{"compound": "CaSn5Se6", "space_group": "C2/m", "method": "r²SCAN+rVV10", "volume [Å³/atom]": 26.9}
{"compound": "triclinic rubidium potassium vanadium fluoride Rb₂KVF₆", "space_group": "P-1, triclinic", "method": "r²SCAN+U", "magnetisation [T]": 0.13}
{"compound": "C24H30N8O6S2", "space_group": "P-1", "method": "r²SCAN+rVV10", "electrons per atom (filled shells, N 2p)": 3.9, "band centre from the valence band top (filled shells, N 2p) [eV]": -5.63, "electrons per atom (filled shells, S 3p)": 1.4, "band centre from the valence band top (filled shells, S 3p) [eV]": -7.33}
{"compound": "tetragonal francium yttrium selenide FrYSe₄", "space_group": "P4/nbm, tetragonal", "method": "r²SCAN with spin–orbit coupling", "valence spin splitting [meV]": 0.00, "valence spin splitting coefficient α [eV Å]": 0.00, "conduction spin splitting [meV]": 0.00, "conduction spin splitting coefficient α [eV Å]": 0.00}
{"compound": "monoclinic calcium nickel fluoride CaNiF₅", "space_group": "P2₁/c, monoclinic", "method": "r²SCAN+U", "nearest neighbours (Ni–F) [Å]": 1.78, "nearest neighbours (Ca–F) [Å]": 2.21}
{"compound": "SrZn(AsO4)(OH)", "space_group": "P212121", "method": "r²SCAN shifted to the HSE06 gap", "refractive index at 589 nm (along a)": 1.77, "refractive index at 589 nm (along b)": 1.76, "refractive index at 589 nm (along c)": 1.78}
{"compound": "orthorhombic Ba-Ag-Zn compound Ba₄AgZn₃", "space_group": "Pmm2, orthorhombic", "method": "r²SCAN", "elastic constant (C44) [GPa]": 8.8, "elastic constant (C55) [GPa]": 9.6, "elastic constant (C66) [GPa]": 1.4}
{"compound": "tetragonal Ba-Zn-Ga compound Ba₂Zn₃Ga₅", "space_group": "P-4m2, tetragonal", "method": "r²SCAN", "reflectance (450 nm) [%]": 56, "reflectance (550 nm) [%]": 58, "reflectance (633 nm) [%]": 59, "reflectance (650 nm) [%]": 60}